Calculated properties

crystal, space group, case, theory, result, measured
wurtzite InSb, P63mc, -, PET-OMat-S (machine-learned potential), formation energy -0.11 eV per atom, InSb (F-43m): formation enthalpy = -30.5 kJ/mol (298.15 K)
HfTaS2Se2, #6, (100)-plane biaxial strain: -1.5%, PBE+D3(BJ), longest center-to-vertex distance in the Se coordination polyhedron 2.647 Å; relative change in the (100) interplanar spacing 0.532 %, -